DFT results

Formula & Symmetry & System & Method & Remark & log₁₀(N_vac/N_host) for a trapped C fraction of 0.5 at T = 100 °C & log₁₀(N_vac/N_host) for a trapped C fraction of 0.5 at T = 400 °C & log₁₀(N_vac/N_host) for a trapped C fraction of 0.5 at T = 800 °C \\
\hline
Ru2Al3 & I4/mmm, No. 139 & carbon trapped by the ruthenium vacancy & r²SCAN+rVV10 on rescaled r²SCAN geometries & not checked against measurements & -9.3 & -5.4 & -3.6 \\
Au & Fm-3m, No. 225 & C bound to a monovacancy & PBEsol on rescaled r²SCAN geometries & not checked against measurements & -4.1 & -2.6 & -1.9 \\
NiSi & Pnma, No. 62 & carbon trapped by the nickel vacancy & RPBE on rescaled r²SCAN geometries & not checked against measurements & -22.7 & -12.6 & -7.9 \\